First-principles data

| compound | symmetry | functional | formation enthalpy [eV atom⁻¹] |
|---|---|---|---|
| Hg2Zn2Se2TeS | P3m1 | GGA-PBEsol | -0.4 |